Computed values

[RPBE] O at the coincidence interface of Cu(111) with Mo(110), one solute atom per 1.11 nm², matched at 10:8 surface cells, rotated by 5.3°, Mo strained by 0.3% and -1.7% (remark: not checked against measurements; an idealized interface, with no sites tried inside the Mo): E_seg at the most stable segregation site, relative to an interstitial site in bulk Cu (negative if bound) = -1.66 eV
[r2SCAN meta-GGA] interfacial C at coincident Cu(111)/W(110), most stable interstitial site, one solute atom per 1.11 nm², matched at 10:8 surface cells, rotated by 5.3°, W strained by -0.3% and -2.3% (remark: not checked against measurements; an idealized interface, with no sites tried inside the W): segregation energy relative to an interstitial site in bulk Cu (negative = favorable segregation) = -1.92 eV